Computed values

Q: What does SevenNet-0 (machine-learned potential) give for Si₁₅C (Amm2)?
A: The formation energy per atom is 0.10 eV atom⁻¹.

Task: estimate the PBEsol result for CdSe (P6₃/mmc).
Answer: volumetric mass density 6.982 g/cm^3, average nearest-neighbor distance ⟨d_NN⟩ 2.834 angstrom, a-axis lattice constant 3.996 angstrom, cell length c 6.583 angstrom and average Se-site bond length (6 nearest neighbors) 2.834 angstrom
In the lab, CdSe (hexagonal, P63mc) shows a density of 5.68 g/cm³ (single crystal, 293 K).

Q: What does PBEsol give for Hf3Ti2MoN6 (Pm)?
A: The a-axis lattice constant is 5.393 angstrom, the lattice constant b is 3.098 angstrom, the cell length c is 7.508 angstrom, the volumetric mass density is 10.74 g/cm^3, the average nearest-neighbor distance ⟨d_NN⟩ is 2.132 angstrom and the conventional unit-cell parameter β is 90.14 °.

Task: estimate the PBE result for PbIn (Pm-3m) (remark: without LO-TO splitting).
Answer: highest optical phonon frequency at Γ 73 cm-1

Q: What does LAK give for Sc2InAlN4 (R3m) (+1.5% biaxial strain in the (0001) plane)?
A: The calculated E_g is 1.61 eV.

Task: estimate the PBE result for SnZrMg₂O₆ (P4/mmm).
Answer: volume 13.4 Å^3/atom

Task: estimate the HSE06@PBE result for cubic perovskite YAlO3 (Pm-3m).
Answer: calculated E_g 4.67 eV

Task: estimate the PBE result for a two-dimensional crystal of WTe₂ (remark: without LO-TO splitting).
Answer: highest optical phonon frequency at Γ 240 cm-1

Task: estimate the PBE result for PdNi (P-6m2) (on the lattice of NiCu).
Answer: magnetic moment 0.48 μ_B/atom

Task: estimate the GW (G0W0@PBE) result for B₂AlP₂As (P3m1) (+2.4% uniaxial strain along [0001], other dimensions held).
Answer: calculated E_g 1.16 eV

Task: estimate the MACE-MPA-0 (machine-learned potential) result for AlIn₂Sb₃ (I-4m2).
Answer: volume 33.8 Å^3/atom

Q: What does r2SCAN give for AlMo₃C₂ MAX phase?
A: The density of electronic states g(E) within roughly 0.4 eV on either side of the Fermi level is 0.710 states/eV per atom.

Task: estimate the vdW-DF result for ordered FeS₀.₇₅Te₀.₂₅ (P4mm) (+2% biaxial strain in the (001) plane) (remark: doubtful).
Answer: density of electronic states g(E) within roughly 0.2 eV on either side of the Fermi level 0.612 states/eV per atom

Task: estimate the GW (G0W0@PBEsol) result for MoSSe (P-6m2) (-0.8% uniaxial strain along [1-100]).
Answer: calculated lowest direct band-gap energy E_dir 1.415 eV

Q: What does PBE+U give for Mn₇Ba₂F₁₈ (P-1)?
A: The largest on-site spin moment is 4.670 μB.

Task: estimate the GFN1-xTB (tight binding) result for ordered GaP₀.₂As₀.₈ (Cm).
Answer: lowest ω_opt(Γ) (< 0 if imaginary) 57.88 cm-1